formula	symmetry	case	functional	minimum distance between the two selenium atoms [Å]
Li$_{10}$Ga$_2$SeS$_7$	P-1, no. 2	intermediate defect pair	hybrid DFT (HSE06)	5.552